Computed values

## TiAlRu2 (C2/m, #12)
WC results
average DOS within approximately ±0.4 eV of the Fermi level: 0.634 states/eV per atom

## TiGeSi (P4/mmm), on the lattice of WGeSi
optB88-vdW results
average DOS within approximately ±0.2 eV of the Fermi level: 0.877 states/eV per atom